DFT results

1. otherwise H-saturated Si(110) surface, band of the Si-H stretch of SiH bonded to Ge and two Si (one mode per cell) beside the reacting site before the step SiH3CH3(g) → SiH2CH3* + H* (at two bonded surface atoms (bare Ge and bare Ge)), cell area 1.3 nm²: DFT (PBEsol) (remark: not checked against measurements; rough, from few k-points) infrared intensity (per cell, summed over both in-plane directions) 60 km/mol